gaseous WF5(NiPr2), name: (diisopropylamido)pentafluorotungsten by G0W0@ωB97X-D3(BJ)//ωB97X-D3(BJ) (remark: not checked against measurements) => binding energy of the occupied level numbered 25 from the HOMO, degenerate sets counted once 19.3 eV, binding energy of the occupied level numbered 26 from the HOMO, degenerate sets counted once 20.7 eV, binding energy of the occupied level numbered 27 from the HOMO, degenerate sets counted once 23.0 eV, binding energy of the occupied level numbered 28 from the HOMO, degenerate sets counted once 24.1 eV, binding energy of the occupied level numbered 29 from the HOMO, degenerate sets counted once 25.8 eV, binding energy of the occupied level numbered 30 from the HOMO, degenerate sets counted once 28.7 eV
gaseous NiF(dmap), name: (1-dimethylamino-2-propoxo)fluoronickel by G0W0@ωB97X-D3(BJ)//ωB97X-D3(BJ) (remark: not checked against measurements) => binding energy of the occupied level numbered 25 from the HOMO, degenerate sets counted once 14.2 eV, binding energy of the occupied level numbered 26 from the HOMO, degenerate sets counted once 14.4 eV, binding energy of the occupied level numbered 27 from the HOMO, degenerate sets counted once 14.6 eV, binding energy of the occupied level numbered 28 from the HOMO, degenerate sets counted once 14.9 eV, binding energy of the occupied level numbered 29 from the HOMO, degenerate sets counted once 15.0 eV, binding energy of the occupied level numbered 30 from the HOMO, degenerate sets counted once 15.3 eV
gaseous Mo(acac), name: (acetylacetonato)molybdenum by G0W0@ωB97X-D3(BJ)//ωB97X-D3(BJ) (remark: not checked against measurements; a ground state's spin is unsure) => binding energy of the occupied level numbered 25 from the HOMO, degenerate sets counted once 31.5 eV
gaseous Zn(dmae), name: (2-dimethylaminoethoxo)zinc by G0W0@ωB97X-D3(BJ)//ωB97X-D3(BJ) (remark: not checked against measurements) => binding energy of the occupied level numbered 25 from the HOMO, degenerate sets counted once 28.7 eV, binding energy of the occupied level numbered 26 from the HOMO, degenerate sets counted once 29.6 eV